DFT results

DFT (r2SCAN) predicts that the F–Zn complex (F_O–Zn_Ga) in beta-Ga2O3 (ground-state configuration in each charge state) (remark: not checked against measurements) has a lowest principal value of the elastic dipole (positive if it expands the crystal) (charge 0) of 2.3 eV, a middle principal value of the elastic dipole (positive if it expands the crystal) (charge 0) of 3.4 eV and a highest principal value of the elastic dipole (positive if it expands the crystal) (charge 0) of 4.1 eV. hybrid DFT (HSE06) predicts that the Be–vacancy complex (Be_Al–V_Al) in AlN (aluminum nitride) (ground-state configuration in each charge state) (remark: the spin is unsure; the pair may not be bound; not checked against measurements) has a lowest principal value of the elastic dipole (positive if it expands the crystal) (charge -2, Fermi level at the valence band top) of -10.5 eV, a middle principal value of the elastic dipole (positive if it expands the crystal) (charge -2, Fermi level at the valence band top) of 7.6 eV and a highest principal value of the elastic dipole (positive if it expands the crystal) (charge -2, Fermi level at the valence band top) of 10.2 eV. DFT (r2SCAN) predicts that the Ga–Li complex (Ga_Si–Li_i) in low quartz (SiO2) (ground-state configuration in each charge state) (remark: not checked against measurements) has a lowest principal value of the elastic dipole (positive if it expands the crystal) (charge 0) of 1.9 eV, a middle principal value of the elastic dipole (positive if it expands the crystal) (charge 0) of 2.2 eV and a highest principal value of the elastic dipole (positive if it expands the crystal) (charge 0) of 6.5 eV. hybrid DFT (HSE06) predicts that the Ca–Ta complex (Ca_Zr–Ta_Zr) in monoclinic ZrO2 (ground-state configuration in each charge state) (remark: the supercell may bias an open shell's anisotropy; not checked against measurements) has a lowest principal value of the elastic dipole (positive if it expands the crystal) (charge -2, Fermi level at the valence band top) of 0.4 eV, a middle principal value of the elastic dipole (positive if it expands the crystal) (charge -2, Fermi level at the valence band top) of 5.6 eV and a highest principal value of the elastic dipole (positive if it expands the crystal) (charge -2, Fermi level at the valence band top) of 12.7 eV. DFT (r2SCAN) predicts that the La–vacancy complex (La_Al–V_O) in α-Al2O3 [R-3c, #167] (ground-state configuration in each charge state) (remark: the supercell may bias an open shell's anisotropy; not checked against measurements) has a lowest principal value of the elastic dipole (positive if it expands the crystal) (charge +1, Fermi level at the valence band top) of 20.1 eV, a middle principal value of the elastic dipole (positive if it expands the crystal) (charge +1, Fermi level at the valence band top) of 21.1 eV and a highest principal value of the elastic dipole (positive if it expands the crystal) (charge +1, Fermi level at the valence band top) of 26.7 eV. hybrid DFT (HSE06) predicts that the Mg–W complex (Mg_Hf–W_Hf) in monoclinic HfO2 [P21/c, #14] (ground-state configuration in each charge state) (remark: the supercell may bias an open shell's anisotropy; not checked against measurements) has a lowest principal value of the elastic dipole (positive if it expands the crystal) (charge -1, Fermi level at the valence band top) of -9.8 eV, a middle principal value of the elastic dipole (positive if it expands the crystal) (charge -1, Fermi level at the valence band top) of -6.2 eV and a highest principal value of the elastic dipole (positive if it expands the crystal) (charge -1, Fermi level at the valence band top) of -3.4 eV. hybrid DFT (HSE06) gives the Ga–Te complex (Ga_Si–Te_Si) in Si (ground-state configuration in each charge state) a lowest principal value of the elastic dipole (positive if it expands the crystal) (charge 0) of 6.0 eV, a middle principal value of the elastic dipole (positive if it expands the crystal) (charge 0) of 10.2 eV and a highest principal value of the elastic dipole (positive if it expands the crystal) (charge 0) of 10.2 eV. DD-r2SCAN gives the Ga–N complex (Ga_In–N_O) in cubic In2O3 (ground-state configuration in each charge state) (remark: not checked against measurements) a lowest principal value of the elastic dipole (positive if it expands the crystal) (charge -1, Fermi level at the valence band top) of -6.7 eV, a middle principal value of the elastic dipole (positive if it expands the crystal) (charge -1, Fermi level at the valence band top) of -5.9 eV and a highest principal value of the elastic dipole (positive if it expands the crystal) (charge -1, Fermi level at the valence band top) of -4.4 eV. hybrid DFT (HSE06) predicts that the Ga–Zn complex (Ga_As–Zn_Ga) in GaAs (gallium arsenide) (ground-state configuration in each charge state) has a lowest principal value of the elastic dipole (positive if it expands the crystal) (charge -1, Fermi level at the valence band top) of -2.5 eV, a middle principal value of the elastic dipole (positive if it expands the crystal) (charge -1, Fermi level at the valence band top) of 6.5 eV and a highest principal value of the elastic dipole (positive if it expands the crystal) (charge -1, Fermi level at the valence band top) of 6.5 eV. DD-r2SCAN gives the P–H complex (P_Si–H_i) in zircon (ZrSiO4) (ground-state configuration in each charge state) (remark: not checked against measurements) a lowest principal value of the elastic dipole (positive if it expands the crystal) (charge 0) of -3.8 eV, a middle principal value of the elastic dipole (positive if it expands the crystal) (charge 0) of 0.6 eV and a highest principal value of the elastic dipole (positive if it expands the crystal) (charge 0) of 3.8 eV. DD-r2SCAN gives Ir on Zn's site in wurtzite ZnO [P63mc] (in its lowest form at each charge) (remark: not checked against measurements) a lowest principal value of the elastic dipole (positive if it expands the crystal) (charge +3, Fermi level at the valence band top) of 11.9 eV, a middle principal value of the elastic dipole (positive if it expands the crystal) (charge +3, Fermi level at the valence band top) of 19.2 eV and a highest principal value of the elastic dipole (positive if it expands the crystal) (charge +3, Fermi level at the valence band top) of 19.2 eV. DFT (r2SCAN) predicts that substitutional Be on the Ga site in CuAu-type GaInAs2 (ordered alloy, ground-state structure in each charge state) (remark: not checked against measurements) has a lowest principal value of the elastic dipole (positive if it expands the crystal) (charge -1, Fermi level at the valence band top) of -6.4 eV, a middle principal value of the elastic dipole (positive if it expands the crystal) (charge -1, Fermi level at the valence band top) of -6.4 eV and a highest principal value of the elastic dipole (positive if it expands the crystal) (charge -1, Fermi level at the valence band top) of -3.8 eV.